Task: estimate the PBEsol result for BaRhSO6 [P312].
Answer: degree of spin polarisation around E_F -54.06 % and largest atomic spin magnetic moment 0.496 μ_B